Compound; Space group; System; Method; Surface oxygen vacancy formation energy [eV]
orthorhombic Zn2VO4; Imma, #74; -; r2SCAN+U; 4.77
monoclinic Ca2TiWO6; P2_1/c, #14; -; r2SCAN+U; 5.03
YAlO3 perovskite; -; -; r²SCAN; 6.51
Mg2GeO4; Fd-3m; -; r²SCAN; 3.00
tetragonal NiFe2O4; P4_122, #91; element: O, face: (1 1 0); r2SCAN+U; 2.10
SrFe2(PO4)2; P21/c; -; r2SCAN+U; 4.53
monoclinic Ni2Te3O8; C2/c, #15; -; r2SCAN+U; 3.07
alpha-CoV2O6; C2/m; -; r2SCAN+U; 1.98
orthorhombic SmVO3; Pnma, #62; -; r2SCAN+U; 5.59
tetragonal Bi2NiO6; P4_2/mnm, #136; element: O, u: Ni 7; r2SCAN+U with 7 eV on Ni; -0.37
cubic spinel ZnIn2O4; -; -; r²SCAN; 2.54
Y2MoO6; P212121; element: O, face: (1 0 1); r²SCAN; 2.38
orthorhombic ZrSnO4; Cmmm, #65; -; r²SCAN; 3.21
triclinic La4MgMo2O12; P-1, #2; -; r2SCAN+U; 3.78
orthorhombic La3GaO6; Cmc2_1, #36; -; r²SCAN; 4.66
monoclinic FeMoO4; P2/c, #13; -; r2SCAN+U; 3.82
CaCo3O(PO4)3; P21/m; element: O, face: (0 0 1); r2SCAN+U; 0.42
monoclinic InV3O9; C2/c, #15; -; r2SCAN+U; 3.24
olivine-type MgMnGeO4; -; -; r2SCAN+U; 3.80
scheelite-type BaMoO4; I4_1/a, #88; element: O, u: Mo 0; r2SCAN+U with 0 eV on Mo; 5.13
rhombohedral MgHfO3; R-3, #148; element: O; r²SCAN; 6.57
O′3-Na3Ni2SbO6; -; -; r²SCAN; 2.91
MnInO3; P63cm; -; r2SCAN+U; 2.89
triclinic Li5Ni3Ti2O10; P-1, #2; -; r2SCAN+U; 1.97